Calculated properties

With transition-state theory on optB88-vdW//r²SCAN+rVV10 (no better than guessing on published processes), we obtain for the initial uptake of MoOF4 with no inhibitor on pristine Mo(110) against hydroxylated m-ZrO₂(1̄11) carrying 4.5 μ-OH per nm² (precursor gas at 10 Pa) (remark: r2SCAN+rVV10 missed its lab check on sticking probabilities; first steps on ideal surfaces, not a film's selectivity; this approach missed its lab check on selectivity; uptake on Mo(110) may be too high; uptake on ZrO2 may be too high) a log10 of the uptake rate ratio of Mo(110) to ZrO₂ at 250 °C of 0.0, a log10 of the uptake rate ratio of Mo(110) to ZrO₂ at 400 °C of 0.0 and a log10 of the uptake rate ratio of Mo(110) to ZrO₂ at 550 °C of 0.0.